Computed values

Formula  System  Theory  Remark  Fermi-referenced Cu 2p3/2 XPS binding energy calibrated to a single measured peak [eV]  Cu 2p3/2 BE shift from the substrate signal [eV]  Initial-state Cu 2p3/2 chemical shift referenced to the substrate signal [eV]  Final-state contribution to the Cu 2p3/2 core-level shift relative to the substrate peak [eV]
adsorbate-free Cu(111)  surface Cu atom (bonded to 9 Cu, and to Cl of the adsorbate; level with the adsorbate-free surface's top heavy atom; one of 7 alike) beside the adsorbed product of the step MoCl5 → MoCl4* + Cl*, adsorbed at a surface density of 1.14 × 10¹⁴ per cm²  r²SCAN ΔSCF on r²SCAN+rVV10 geometries  its lab check passed, but had no case like this; the product may have lower forms  932.63  -0.17  -0.36  0.19